With r2SCAN+rVV10, we obtain for the reaction O-H* + SiMe3(NMe2) → O-SiMe3* + HNMe2 (first ligand exchange) on 4H-SiC(0001), with one OH on each top Si atom (0.98 nm² cell) (remark: on the hexagonally stacked one of this polytype's two terraces) a zero-point correction to E_a from the adsorbed state of 0.03 eV, a ZPE contribution to the saddle-point energy relative to the separated reactants of 0.02 eV, a ZPE correction to the adsorption energy of the unreacted adsorbed state of 0.00 eV and a ZPE(separated products) − ZPE(separated reactants) of 0.03 eV.
With PBEsol on r2SCAN geometries, we obtain for a Zn-for-N substitution (Zn_N) in cubic TiN (Fm-3m) (rich limits set by the pure elements or spontaneous vacancies, ignoring other compounds) (remark: not checked against measurements) an E_sol(Zn), Ti-rich, μ_Zn = E_bulk(Zn) of 4.29 eV and an E_sol(Zn), N-rich, μ_Zn = E_bulk(Zn) of 6.83 eV.
Calculations on an O atom (bonded to 2 In, 1 Ga and 1 Zn; 3.76 Å from the defect) at interstitial H (charge +1; as a hydroxyl; nearest metals In at 2.4 Å, In at 2.6 Å, In at 2.8 Å, In at 2.9 Å and In at 3.4 Å) in amorphous 3:1:2 indium-gallium-zinc oxide with LAK on r2SCAN geometries (remark: such values missed their lab check; a learned potential made the glass; the sign means little, as η is near 1) yield a ¹⁷O QCC (C_Q) of -1.27 MHz.
With detailed balance with unit sticking on optB88-vdW//rev-vdW-DF2, we obtain for Al(C2H5)2(EtCp) adsorbed on Al/Ir-terminated IrAl(110) (remark: the same calculation in rev-vdW-DF2 missed its lab check on binding energies) a log10 of the rate constant for desorption in s⁻¹ at 200 °C of -10.6, a log10 of the rate constant for desorption in s⁻¹ at 300 °C of -5.0 and a log10 of the rate constant for desorption in s⁻¹ at 400 °C of -1.1.